r2SCAN predicts that CaScSi (I4/mmm) has a density of 2.56 g/cc, an E<sub>hull</sub> (compound itself excluded from the hull) of 67 meV per atom, an E<sub>coh</sub> per atom of 4.18 eV atom⁻¹ and a density of states at the Fermi level of 0.42 per eV per atom.
r2SCAN gives RaBaCu4As4 (Cmmm) a heat of formation of -0.58 eV atom⁻¹.